Calculated properties

* bare W(110), H2O adsorbed on a full inhibitor layer of bis(dimethylamino)dimethylsilane (bound by SiMe2(NMe2)2 → SiC4H12N* + C2H6N*; 1.3 per nm²), 1.48 nm² cell, gas at 10 Pa: transition-state theory on rev-vdW-DF2//r²SCAN+rVV10 (remark: r2SCAN+rVV10 missed its lab check on layers' densities and losses) log10 of the equilibrium fractional coverage by the intact molecule at 250 °C, ignoring reactions -10.4
* amorphous SiO2 with 4.1 OH per nm², H2O adsorbed on a full inhibitor layer of HCOOH (bound by HCOOH + OH* → CHO2* + H2O; 4.1 per nm²), 1.45 nm² cell, gas at 10 Pa: transition-state theory on HSE06-D3(BJ)//r²SCAN+rVV10 (remark: r2SCAN+rVV10 missed its lab check on layers' densities and losses; one patch of a glass that a learned potential made; the reference surface relaxed to a lower form; the slab has a lower form) log10 of the equilibrium fractional coverage by the intact molecule at 250 °C, ignoring reactions -6.1
* model native oxide of Mo: a-MoO3, 4.1 OH nm⁻², MoCl5 adsorbed on a full inhibitor layer of aniline (bound by aniline + OH* → C6H6N* + H2O; 2.7 per nm²), less one molecule per cell,, 1.46 nm² cell, gas at 10 Pa: transition-state theory on HSE06-D3(BJ)//r²SCAN+rVV10 (remark: not checked against measurements; one patch of a glass that a learned potential made; with estimated vibrations) log10 of the equilibrium fractional coverage by the intact molecule at 400 °C, ignoring reactions -0.5
* amorphous HfO2 with 6.7 OH per nm², imidazole adsorbed, 1.19 nm² cell, gas at 10 Pa: transition-state theory on optB88-vdW//r²SCAN+rVV10 (remark: not checked against measurements; one patch of a glass that a learned potential made) log10 of the equilibrium fractional coverage by the intact molecule at 250 °C, ignoring reactions -0.2
* bare Ru(0001), (1-ethyl-1,4-cyclohexadiene)(ethylbenzene)ruthenium adsorbed on a full inhibitor layer of bis(dimethylamino)dimethylsilane (bound by SiMe2(NMe2)2 → SiC6H17N2* + ½ H2; 1.9 per nm²), 1.57 nm² cell, gas at 10 Pa: transition-state theory on rev-vdW-DF2//r²SCAN+rVV10 (remark: not checked against measurements; with estimated vibrations) log10 of the equilibrium fractional coverage by the intact molecule at 250 °C, ignoring reactions -9.5
* amorphous Al2O3 surface bearing 7.2 OH groups per nm², MoO2Cl2 adsorbed on a full inhibitor layer of tris(dimethylamino)(methyl)silane (bound by SiMe(NMe2)3 + H* → SiC5H15N2* + C2H7N; 1.8 per nm²), less one molecule per cell,, 1.11 nm² cell, gas at 10 Pa: transition-state theory on rev-vdW-DF2//r²SCAN+rVV10 (remark: not checked against measurements; one patch of a glass that a learned potential made; the slab has a lower form; with estimated vibrations) log10 of the equilibrium fractional coverage by the intact molecule at 400 °C, ignoring reactions -4.8
* amorphous Ta2O5 with 4.7 OH per nm², HfCl4 adsorbed on a full inhibitor layer of aniline (bound by aniline + OH* → C6H6N* + H2O; 3.9 per nm²), 1.27 nm² cell, gas at 10 Pa: transition-state theory on r²SCAN+rVV10 (remark: not checked against measurements; one patch of a glass that a learned potential made; the slab has a lower form; with estimated vibrations) log10 of the equilibrium fractional coverage by the intact molecule at 250 °C, ignoring reactions -7.4
* clean TiN(100), bis(ethylcyclopentadienyl)ruthenium adsorbed on a full inhibitor layer of benzenethiol (bound by PhSH → C6H5S* + ½ H2; 2.8 per nm²), 1.78 nm² cell, gas at 10 Pa: transition-state theory on r²SCAN+rVV10 (remark: not checked against measurements; with estimated vibrations) log10 of the equilibrium fractional coverage by the intact molecule at 250 °C, ignoring reactions -7.4